DFT results

Formula	Symmetry	System	Method	Remark	Result
monoclinic KLi2(OH)3	P2_1/m	(100) facet, H-terminated, with O beneath	r²SCAN+rVV10	-	direction-averaged surface stress (tensile positive) 0.3 N/m
beta-Ga2O3	C2/m	Al on Ga's site next to C on O's site	r2SCAN meta-GGA	Al_Ga–C_O(+2) has rearranged away from the named sites; the host may rearrange around Al_Ga–C_O(+2)	E(0/2+) - E_VBM 1.55 eV